First-principles data

compound & symmetry & system & theory & result \\
\hline
MnPtGe & P-6m2 & Ag substituting for Pt, 1 in 12 & TASK & density of electronic states g(E) within roughly 0.4 eV on either side of the Fermi level 0.337 states/eV per atom; spin polarisation near the Fermi level -5.53 %; maximum local spin moment 4.236 μB \\
Ag4BiSb & F-43m & - & r2SCAN+SOC & density of electronic states g(E) within roughly 0.4 eV on either side of the Fermi level 0.379 states/eV per atom \\
fcc Ir & Fm-3m & Ge_{Ir} defect, on 1 of 27 sublattice sites & MS1 & density of electronic states g(E) within roughly 0.4 eV on either side of the Fermi level 0.890 states/eV per atom \\
Ru-Co-Al compound RuCo5Al6 & Cmmm & Ni_{Co} defect (site 3 of 3), doped with 5% nickel & mBEEF & density of electronic states g(E) within roughly 0.4 eV on either side of the Fermi level 0.279 states/eV per atom \\
Sr-Ag compound Sr4Ag & Pm-3m & - & optB88-vdW & density of electronic states g(E) within roughly 0.4 eV on either side of the Fermi level 0.954 states/eV per atom \\
Zr-Ru-Al compound ZrRuAl & P31m & V_{Al} (q = 0) defect, 27-atom host supercell & DFT-PBEsol & density of electronic states g(E) within roughly 0.4 eV on either side of the Fermi level 0.683 states/eV per atom \\
yttrium chromium silver carbide Y2CrAgC & P4/mmm & V_{Y} (q = 0) defect, 30-atom host supercell & DFT (r2SCAN) & density of electronic states g(E) within roughly 0.4 eV on either side of the Fermi level 0.497 states/eV per atom; spin polarisation near the Fermi level -9.99 %; cell spin magnetic moment 16.3 μB; maximum local spin moment 2.547 μB \\
calcium tin antimonide Ca5Sn2Sb & Fmmm & - & DFT (LDA) & density of electronic states g(E) within roughly 0.4 eV on either side of the Fermi level 0.344 states/eV per atom \\
titanium iridium germanide TiIrGe & P-62c & Sb_{Ge} defect, on 1 of 12 sublattice sites & DFT (r2SCAN) & density of electronic states g(E) within roughly 0.4 eV on either side of the Fermi level 0.364 states/eV per atom \\
Y6Cu6Te2Se & P-62m & - & DFT-PBEsol & density of electronic states g(E) within roughly 0.4 eV on either side of the Fermi level 0.652 states/eV per atom; mixing enthalpy with respect to P-6m2 Y2Cu2Te and P-6m2 Y2Cu2Se 5.880 meV/atom \\
Ir-In compound IrIn3 & P4_2/mnm & - & r2SCAN+SOC & density of electronic states g(E) within roughly 0.4 eV on either side of the Fermi level 0.302 states/eV per atom \\
Ti8C2N3 & C2/m & V_{N} (q = 0) defect (site 2 of 2), 26-atom host supercell & DFT (LDA) & density of electronic states g(E) within roughly 0.4 eV on either side of the Fermi level 0.625 states/eV per atom \\
Sc-Pd-Sn compound Sc2Pd2Sn & P4/mbm & Pb_{Sn} defect, on 1 of 6 sublattice sites & optPBE-vdW & density of electronic states g(E) within roughly 0.4 eV on either side of the Fermi level 0.598 states/eV per atom \\
YPt3P & Pm & neutral Y interstitial, 30-atom cell & GAM & density of electronic states g(E) within roughly 0.4 eV on either side of the Fermi level 0.416 states/eV per atom \\
Ca-Cu-In compound CaCu2In & Pmma & V_{Ca} (q = 0) defect, 32-atom host supercell & hybrid DFT (HSE06) & density of electronic states g(E) within roughly 0.4 eV on either side of the Fermi level 0.319 states/eV per atom \\
WCrB & Immm & - & DFT-PBEsol & density of electronic states g(E) within roughly 0.4 eV on either side of the Fermi level 0.515 states/eV per atom \\